DFT results

r2SCAN+rVV10 run on H-terminated Si(110), band of the bend of GeH bonded to Ge and two Si (4 modes per cell) at the reacting site before the step H* + H* → H2(g) (at two bonded surface atoms (Ge-H and Ge-H)), slab model with a cell area of 1.3 nm² finished: lowest harmonic frequency in the band = 571 1/cm, harmonic wave number of the uppermost mode in the band = 584 1/cm
PBE0-D3(BJ) run on gas-phase reaction [InH2F]2 → 2 InH2F (remark: not checked against measurements) finished: dissociation enthalpy (T = 298 K) = 182.9 kJ mol⁻¹, entropy change of the reaction at 298 K and 1 bar = 170 J/(mol K)
r²SCAN run on extra Sr atom in organosilicate glass (SiCOH) whose bridges are one-quarter CH2, charge state q = +2, arithmetic mean over cells (remark: the glass is a bond-switching model) finished: Bader atomic charge of Sr at the TS of the hop = 1.71 e, M_tot (migration transition state) = 0 μB, nearest-neighbor distance of Sr at the transition state of migration = 2.40 Å, host strain energy at the saddle point of the hop = 1.73 eV
rev-vdW-DF2 run on atomic N adsorbed on Rh(111) finished: net Bader charge of the adsorbate = -0.68 e, adsorbate-induced work function change, one adsorbate per 1.01 nm² = 0.07 eV, highest harmonic wavenumber of the adsorbate = 517 1/cm
r2SCAN on r2SCAN+rVV10 geometries run on a free-standing (112) film of 8 cation layers cut from tetragonal (P42/nmc) Hf0.5Zr0.5O2, indexed on a 3.6 × 3.6 × 5.2 Å cell, Hf and Zr in alternate planes, at +1.5% biaxial strain, bare (remark: not checked against measurements; it may have no barrier to the lower form; only metastable) finished: E_surf (mean of both faces, relative to the equally strained crystal) = 1.73 J/m2, energy relative to the unstrained bulk monoclinic (P21/c) phase = 633.1 meV per cation, absolute vacuum-level difference between the two surfaces = 0.00 eV
DD-PBE0 on HSE06 geometries run on beta-Si3N4, S-on-N substitution, charge -2, spin 1/2, on the N site with 3 Si at a mean 1.74 Å, about C1 symmetry, nucleus: Si with 4 N at 1.70 to 1.75 Å, 5.49 Å from the atom with the most spin (remark: this charge is never the stable one; the isotropic part lacks core polarization) finished: isotropic hyperfine constant a(²⁹Si) = -19.5 MHz, ²⁹Si dipolar hyperfine coupling T (A∥ = a_iso + 2T) = -1.09 MHz
rev-vdW-DF2 run on reaction cod* → cyclo[CH2CH2CHCHCH2CHCHCH]* + H* on Si-terminated PtSi(011) (axes b < a < c), cod: 1,5-cyclooctadiene (remark: this method missed its lab check) finished: transition-state energy relative to the adsorbed reactant = 1.09 eV, transition-state energy referenced to the vapor-phase reactant = -0.86 eV
HSE06 on r2SCAN geometries run on a-Ga-Zn-O (cation ratio Ga:Zn = 1:1), O atom (bonded to 1 Ga and 2 Zn; 2.57 Å from the defect) at an O vacancy (charge 0; the missing O was bonded to 2 Ga and 2 Zn; nearest metals Ga at 1.4 Å, Ga at 1.6 Å, Zn at 2.3 Å, Zn at 2.8 Å and Zn at 2.9 Å) (remark: such values missed their lab check; a learned potential made the glass) finished: ¹⁷O quadrupole coupling constant (C_Q) = 5.63 MHz
HSE06 run on wz-AlN with a cation-site Nd concentration of 4.17%, stress-free, Al46Nd2N48 SQS supercell, one configuration (remark: not checked against measurements) finished: a-axis lattice parameter = 3.138 Å, c-axis lattice parameter = 5.016 Å
detailed balance with unit sticking on optB88-vdW//rev-vdW-DF2 run on Ta(N(CH3)2)5 adsorbed on N-terminated ε-TaN(10-11) (remark: the same calculation in rev-vdW-DF2 missed its lab check on binding energies; some starts fell apart, so it may be short-lived) finished: log10 k_des(200 °C) in s⁻¹ = -6.3, log10 k_des(300 °C) in s⁻¹ = -1.1, log10 k_des(400 °C) in s⁻¹ = 2.4
LAK with a full core hole on r2SCAN geometries run on amorphous Ga2O3 (a-Ga2O3), O atom (neighbours Ga at 1.84 Å (which has 4 O), Ga at 1.89 Å (4 O), Ga at 2.01 Å (6 O)), quenched, defect-free, sample ID 3, 1 eV broadening applied, energy calibrant: measured ZnO peak (remark: not checked against measurements; a learned potential made the glass) finished: cross section at the 1st of 4 maxima in the O K-edge NEXAFS spectrum = 1.06 Mb, absolute height of the 2nd of 4 peaks in the oxygen K-edge absorption spectrum = 0.93 Mb, O K-edge XANES intensity at the top of peak 3 of 4 (as a cross section) = 0.85 Mb, peak absorption cross section σ_peak at the oxygen K edge (4th peak out of 4) = 0.36 Mb
RPBE on r2SCAN geometries run on WSi2 (I4/mmm, #139), Sn in an interstitial position (remark: not checked against measurements; may not be converged with the cell's size; a lower, disordered structure isn't counted; it pushes an atom of Si off its site) finished: Sn defect formation energy (reference: elemental bulk Sn) = 8.35 eV
harmonic transition-state theory on optB88-vdW//rev-vdW-DF2 run on reaction dmbd* + O* → CH3C(CH)C(CH2)CH3* + OH* on Ru(10-11), dmbd: 2,3-dimethylbutadiene (remark: the same calculation in rev-vdW-DF2 missed its lab check on barriers) finished: log10 of the site-normalized forward rate constant in s⁻¹ at unit coverages, 200 °C = 1.6, log10 of the site-normalized forward rate constant in s⁻¹ at unit coverages, 300 °C = 3.7, log10 of the site-normalized forward rate constant in s⁻¹ at unit coverages, 400 °C = 5.2, log10 of the reverse rate constant in s⁻¹ at 300 °C, per site at unit coverages = 5.2
transition-state theory on r2SCAN+rVV10 run on non-crystalline Si4O5N2, reaction Si-O + HF → Si-F + H-O of one molecule with one Si-O bond, attack on Si bonded to 4 O, cleaving one typical 1.62 Å bond to O that bridges 2 Si at 131° (remark: not checked against measurements; a learned potential made the glass; no tunnelling or back reaction) finished: decadic logarithm of the kinetic prefactor in s⁻¹ with the zero-point vibrational term at 900 °C = 11.5
r2SCAN-D4//ωB97X-D3(BJ) run on gas-phase dissociative electron attachment e⁻ + Ni(CO)(CNMe) → Ni(CO)⁻ + CNMe, CNMe: methyl isocyanide (remark: not checked against measurements) finished: thermochemical threshold Eth(0 K) = 1.50 eV
detailed balance with unit sticking on rev-vdW-DF2 run on CH3CHCH2* on Mo(110) (remark: this method missed its lab check on binding energies) finished: log10 k_des(200 °C) in s⁻¹ = -0.9, log10 k_des(300 °C) in s⁻¹ = 2.4, log10 k_des(400 °C) in s⁻¹ = 4.6
HSE06 on r2SCAN geometries run on 3C-SiC (F-43m) containing 1.8×10²¹ cm⁻³ of substitutional Ga_C (3.7% of the C sublattice), periodic charge-neutral doping, pristine r2SCAN lattice constants, SOC not included (remark: not checked against measurements; the valence band edge is ill-defined) finished: calculated mean energy of the majority-spin Ga p level in the gap (above the valence band edge) = 1.19 eV, calculated bottom of the majority-spin Ga p level in the gap (above the valence band edge) = 1.00 eV, calculated top of the majority-spin Ga p level in the gap (above the valence band edge) = 1.46 eV, electron filling of the majority-spin gallium p level in the bandgap = 100 %, share on Ga of the majority-spin Ga p level in the gap = 30 %
B2GP-PLYP-D3(BJ)//ωB97X-D3(BJ) run on gas-phase dissociative ionization e⁻ + SiMeF → SiMe + F⁺ + 2 e⁻ (remark: not checked against measurements) finished: thermochemical threshold Eth(0 K) = 23.63 eV
HSE06 run on amorphous In-Ga-Zn oxide (In:Ga:Zn = 1:4:1), O vacancy holding two H (charge +1; as H2; the missing O was bonded to 3 Ga; nearest metals Ga at 1.9 Å, Ga at 2.4 Å, Ga at 2.8 Å, Ga at 3.0 Å and Ga at 3.2 Å) (remark: not checked against measurements; a learned potential made the glass) finished: energy relative to the average of the states with one more and one fewer electron (positive means this form is never stable) = 1.66 eV
LAK on r2SCAN geometries run on amorphous mixed oxide of indium, gallium and zinc in the atomic proportions 1:2:1, In atom (neighbours O at 2.16, 2.29, 2.32, 2.39 and 2.52 Å; nearest metal Ga at 3.06 Å; 2.62 Å from the defect) with the most spin in its sphere at an O vacancy (charge +1; the missing O was bonded to 1 In, 1 Ga and 1 Zn; nearest metals Ga at 1.9 Å, Zn at 2.0 Å, In at 2.6 Å, In at 3.1 Å and Ga at 3.4 Å) (remark: not checked against measurements; a learned potential made the glass; the isotropic part lacks core polarization; this form is never the stable one in HSE06) finished: ¹¹⁵In Fermi contact hyperfine coupling = 7212 MHz, ¹¹⁵In A-tensor principal value (smallest by absolute value) = 7141 MHz, ¹¹⁵In hyperfine interaction along the principal axis of second-strongest coupling = 7141 MHz, strongest principal hyperfine coupling to the indium-115 nucleus = 7355 MHz
rev-vdW-DF2 run on Ti(N(CH3)2)(NH3)Cp adsorbed on N/Ti-terminated TiN(100) finished: net Bader charge of the adsorbate = 0.19 e, adsorbate-induced work function change, one adsorbate per 1.34 nm² = -0.50 eV, highest harmonic wavenumber of the adsorbate = 3421 1/cm
PBEsol run on 2-atom Ru nanocluster on adsorbate-free beta-Mo2N(001), lowest-energy 2D structure, lying flat finished: shortest Ru-Ru distance in the cluster = 2.46 Å, closest contact with a surface N atom = 1.93 Å, cluster charge by Bader (QTAIM) partitioning = -0.60 e, sum of the Hirshfeld spin moments of the cluster atoms = 0.0 μB, adhesion energy of the cluster to the support, without cluster relaxation energy (positive = attractive) = 8.60 eV
r2SCAN+rVV10 run on wz-AlN with a cation-site B concentration of 4.17%, (0001) monodomain film, in-plane biaxial strain -1%, a single quasi-random Al46B2N48 configuration (remark: not checked against measurements) finished: piezoelectric coefficient e33 = 1.28 C/m2, piezoelectric coefficient e31 = -0.63 C/m2, piezoelectric coefficient e15 = -0.35 C/m2, effective thin-film piezoelectric coefficient e31,f = -0.97 C/m2
binary-encounter-Bethe (BEB) theory on Hartree-Fock orbitals with an ωB97M-V threshold run on gaseous MgBr(OH), name: bromo(hydroxo)magnesium (remark: not checked against measurements) finished: total electron ionization cross section at 100 eV = 8.01 Å², total electron ionization cross section at 200 eV = 6.14 Å², total electron ionization cross section at 500 eV = 3.52 Å², total electron ionization cross section at 1000 eV = 2.11 Å²